{"compound": "wurtzite GaN", "system": "+2% biaxial strain parallel to (0001)", "method": "PBE", "hole effective mass (harmonic mean over directions) [m0]": 0.336, "strain energy [meV atom⁻¹]": 11.00, "mean biaxial stress (tension positive) [GPa]": 7.348, "measured": "unstrained GaN (hexagonal, P63mc): hole mass = 0.8 m_e (300 K)"}
{"compound": "AlLaH6", "space_group": "R-3m", "system": "+1% biaxial strain parallel to (0001)", "method": "LDA", "strain energy [meV atom⁻¹]": 0.999, "mean biaxial stress (tension positive) [GPa]": 1.724}
{"compound": "WMoSe4", "space_group": "P-6m2", "system": "-1.5% uniaxial strain along [0001]", "method": "PBE+D3(BJ)", "mean atomic volume [Å^3/atom]": 19.5}
{"compound": "InY3O", "space_group": "Pm-3m", "method": "r2SCAN+rVV10", "average DOS within approximately ±0.2 eV of the Fermi level [states/eV per atom]": 0.578, "Hill shear modulus [GPa]": 52.81, "Hill Young's modulus EH [GPa]": 132.3, "single-crystal elastic constant C11 [GPa]": 157.5, "single-crystal elastic constant C12 [GPa]": 55.00, "single-crystal elastic constant C44 [GPa]": 53.88}
{"compound": "PtZrS2Se2", "system": "2D slab, uniaxial strain of +1.5% parallel to the shortest primitive vector", "method": "r2SCAN", "hole effective mass (harmonic mean over directions) [m0]": 0.661, "strain energy [meV atom⁻¹]": 2.081, "uniaxial membrane stress (negative in compression) [N/m]": 1.220}
{"compound": "SnSi2", "space_group": "P3m1", "system": "-2.4% biaxial strain parallel to (0001)", "method": "PBE", "a [Å]": 4.001, "cell length c [Å]": 20.89, "crystallographic density Dx [g cm⁻³]": 4.012, "mean nearest-neighbour distance [Å]": 2.458, "d_min(Si–first shell) [Å]": 2.369, "longest Si–neighbour distance in the first coordination sphere [Å]": 2.626}
{"compound": "Ni8GdCaB2", "space_group": "P6/mmm", "method": "PBE+U", "net magnetic moment μ [μB per atom]": 0.60}
{"compound": "Sn2CaSrO6", "space_group": "Fm-3m", "system": "at a pressure of 5 GPa", "method": "HSE06@PBE", "theoretical band gap Eg [eV]": 3.71}
{"compound": "MnFeCo2Ni4", "space_group": "Pmm2", "method": "PBEsol", "net magnetic moment μ [μB per atom]": 1.29}
{"compound": "Ga2Al2BP5", "space_group": "R3m", "system": "-4.5% uniaxial strain along [11-20], other dimensions held", "method": "PBE", "theoretical smallest direct gap [eV]": 0.673}
{"compound": "In2PAs", "space_group": "Pmn21", "method": "SCAN", "hole effective mass (harmonic mean over directions) [m0]": 0.092}
{"compound": "GaInAsSb", "space_group": "Pmm2", "system": "+0.8% biaxial strain parallel to (100)", "method": "PBEsol", "a [Å]": 4.264, "b [Å]": 4.361, "cell length c [Å]": 6.174, "crystallographic density Dx [g cm⁻³]": 5.513, "mean nearest-neighbour distance [Å]": 2.591, "d_min(Sb–first shell) [Å]": 2.651}